Calculated properties

crystal, symmetry, theory, electron effective mass parallel to the layers [m_e], DOS effective mass md* of the conduction band [m_e], electron effective density of states (Nc) at 300 K [cm^-3], energy offset of the next same-spin conduction band [eV], separation between the spin-up and spin-down conduction band minima [eV], effective mass of a hole (m*h) [m_e]
Br6 Ce2 Li1, C2/m, r2SCAN+rVV10, 18, 12, 1.1e+21, 0.00, 0.21, 15